Simulation summary

| Formula | Symmetry | System | Functional | Remark | Magnetic moment per atom [Bohr magnetons per atom] |
|---|---|---|---|---|---|
| Ba2IrNiO6 | Fm-3m | - | HSE06 | - | 0.50 |
| NbVCo10 | C2/m, No. 12 | - | r2SCAN+rVV10 | doubtful | 1.07 |
| MnSeF | P3m1, No. 156 | shear strain of +1.5% between the [11-20] and [1-100] directions | r2SCAN | - | 1.33 |
| TiMnAu4 | C2/m | - | optPBE-vdW | - | 0.73 |
| Hf3Cu2Zn | P4/mmm | - | HSE06 | - | 0.29 |
| TiPdIn | Cmcm | on the lattice of HfPdIn | r2SCAN | - | 0.24 |
| Co2NiIn2 | R3m, No. 160 | in the Co2NiAl2 lattice | r2SCAN+rVV10 | - | 0.51 |
| FeCu4S4 | I-42m, No. 121 | at a pressure of 1.5 GPa | HSE06 | - | 0.44 |